{"compound": "Pd-Cu-In compound Pd4CuIn3", "space_group": "P4/mmm", "method": "r²SCAN", "incompressibility [GPa]": 142}
{"compound": "La2CoPtGe4 (lanthanum cobalt platinum germanide)", "space_group": "Amm2", "method": "r²SCAN", "atomic volume [Å^3/atom]": 20}
{"compound": "Sc2Fe3Si (scandium iron silicide)", "space_group": "P63/mmc", "method": "r²SCAN", "EFG Vzz (Sc) [×10²¹ V/m²]": -0.94, "Sc-site field-gradient asymmetry parameter": 0.00, "modulus of the scandium nuclear quadrupole coupling e²Qq/h [MHz]": 4.99, "highest pure quadrupole resonance frequency of scandium [MHz]": 1.07, "EFG Vzz (Fe) [×10²¹ V/m²]": -6.17, "Fe-site field-gradient asymmetry parameter": 0.04}
{"compound": "Sr3Ge5 (strontium germanide)", "space_group": "P-62m", "method": "r²SCAN", "number of electrons in occupied 4s states per Ge atom": 1.5, "band center ε_4s − EF of occupied Ge states [eV]": -8.58, "number of electrons in occupied 4p states per Ge atom": 3.2, "band center ε_4p − EF of occupied Ge states [eV]": -2.71}